Simulation summary

At the r²SCAN+U level, TiCuY$_{2}$O$_{6}$ (P2$_{1}$/m) shows a density of 5.08 g/cm³.
At the DFT (r2SCAN) level, Ru$_{2}$CsAs$_{2}$ (I4/mmm) shows a density of 6.61 g/cm³, an energy above competing phases of -77 meV/atom, a cohesive energy of 4.30 eV/atom and a states at Fermi level of 0.56 per eV per atom.
At the DFT (r2SCAN) level, SnHgCs$_{2}$ (P-4m2) shows a density of 4.75 g/cm³, an energy above competing phases of 78 meV/atom, a cohesive energy of 1.54 eV/atom and a states at Fermi level of 0.43 per eV per atom.
According to DFT (r2SCAN), Tl$_{2}$IBr (I4$_{1}$/amd) has a density of 6.27 g/cm³, an energy above competing phases of 12 meV/atom and a cohesive energy of 2.54 eV/atom.
At the DFT (r2SCAN) level, spinel cobalt rhodium oxide shows a density of 7.11 g/cm³, an energy above competing phases of 14 meV/atom and a cohesive energy of 4.86 eV/atom.
At the DFT (r2SCAN) level, LiLuW2O8 (P2/c) shows a density of 7.89 g/cm³, an energy above competing phases of -25 meV/atom and a cohesive energy of 6.45 eV/atom.
According to r²SCAN+U, Sr4CrOsTc2O12 (P4/m) has a density of 6.71 g/cm³ and an energy above competing phases of 7 meV/atom.
According to r²SCAN+rVV10, TlNaCs$_{2}$F$_{6}$ (Fm-3m) has a density of 5.70 g/cm³, an energy above competing phases of -43 meV/atom and a cohesive energy of 3.78 eV/atom.